Simulation summary

Calculations on Mg1 O2 Sr1 in R-3m, rhombohedral with PET-OMat-S (machine-learned potential) yield a mean lattice thermal conductivity at 300 K of 3.683 W/(m K), a lattice thermal conductivity across the c axis at 300 K of 3.310 W/(m K), a lattice thermal conductivity along the c axis at 300 K of 4.428 W/(m K) and a mean lattice thermal conductivity at 300 K with a single isotope of each element of 3.692 W/(m K).

With r2SCAN meta-GGA, we obtain for CsRbSrS2O8 in R3m a volume of 15.9 Å³ per atom.

With HSE06 hybrid DFT, we obtain for C2 Ge2 La2 Pb1 Si1 W4 in I4mm, tetragonal an energy of formation of -0.22 eV per atom.

Calculations on Mn1 Pb1 in P2_13, cubic with PET-OMat-S (machine-learned potential) yield a lowest optical phonon at the zone centre (negative if imaginary) of 23.27 cm⁻¹.

With DFT-LDA, we obtain for Ca1 Cl4 Sr1 in Cmmm, orthorhombic a volume of 28.8 Å³ per atom.

In the lab, O3 W1 (P21/c) shows a band gap of 2.7 eV (indirect). Calculations on O3 W1 in Pbcm, orthorhombic with AM05 yield a computed band gap of 1.31 eV.

With r2SCAN+D4, we obtain for Al1 Ga1 O4 Po1 in I-4m2, tetragonal a hole mass (harmonic mean over directions) of 1.321 m_e.

Calculations on Ga1 Se2 Y3 in C2/m, monoclinic with AM05 yield a density of states within about 0.4 eV of the Fermi level of 0.287 states/eV per atom.

With PET-OMat-S (machine-learned potential), we obtain for Be3ZnSe3Te in Pm a shear modulus (Hill average) of 38.19 GPa, a Young's modulus (Hill average) of 95.01 GPa, a Poisson's ratio (Hill average) of 0.244, a longitudinal speed of sound in a polycrystal of 4.904 km/s, a transverse speed of sound in a polycrystal of 2.854 km/s and an elastic Debye temperature of 346.0 K.

Calculations on As1 In4 P1 Sb2 in R3m, rhombohedral (at p = 1.5 GPa) with DFT (PBEsol) yield a volume of 29.7 Å³ per atom.

With PET-OMat-S (machine-learned potential), we obtain for Bi5 Ga5 In1 P1 in Pmm2, orthorhombic a volume of 32.4 Å³ per atom.

Calculations on Br6 Cs1 In1 Zn1 in P312, trigonal with PET-OMAD-S (machine-learned potential) yield a bulk modulus of 15 GPa.

Calculations on Ga2 In1 N3 in Imm2, orthorhombic (ε_biax = +2% in the (100) plane, all other strains zero) with GAM yield a computed smallest direct gap of 0.339 eV.

Calculations on Br1 Cl1 in Cm, monoclinic with DFT-LDA yield a volume of 28.3 Å³ per atom.

Calculations on RhSbS in P213 with r2SCAN meta-GGA yield a computed band gap of 1.10 eV.

Calculations on As1 In4 P3 in Pm-3m, cubic (+1% [110] uniaxial strain) with GFN1-xTB (tight binding) (remark: without LO-TO splitting) yield a top optical phonon of 277 cm⁻¹.

Calculations on Bi1 Ru1 Ta1 in F-43m, cubic with LAK yield a volume of 21.4 Å³ per atom.

Calculations on Cu2SnBr6 in R-3 with vdW-DF2 yield a lowest optical phonon at the zone centre (negative if imaginary) of 44.78 cm⁻¹.

Calculations on Cs1 H2 I1 in Pmmn, orthorhombic (under biaxial strain of +0.8% in the (001) plane) with MS2 yield a volume of 32.0 Å³ per atom.

With CHGNet 0.3.0 (machine-learned potential), we obtain for V2Ni2PtPd in Pmm2 (-0.5% biaxial strain in the (100) plane) (remark: without LO-TO splitting) a top optical phonon of 208 cm⁻¹.

With HISS+SOC, we obtain for C1 Sc1 Y1 in P2/m, monoclinic (+1.6% [010] uniaxial strain) a computed band gap of 0.00 eV.

With r2SCAN meta-GGA, we obtain for Bi2 S1 Sc3 in C2/m, monoclinic a density of states within about 0.4 eV of the Fermi level of 0.431 states/eV per atom and a highest zone-centre vibration of the computed cell of 276.1 cm⁻¹.

With HISS, we obtain for Ru5Ge in P2/m (+1% uniaxial strain along [010]) a density of states within about 0.2 eV of the Fermi level of 0.657 states/eV per atom, an energy relative to the unstrained cell of 1.015 meV/atom and a uniaxial stress, positive in tension of 2.663 GPa.

With DFT (PBEsol), we obtain for O5 V1 W1 in Amm2, orthorhombic (remark: without LO-TO splitting) a top optical phonon of 737 cm⁻¹.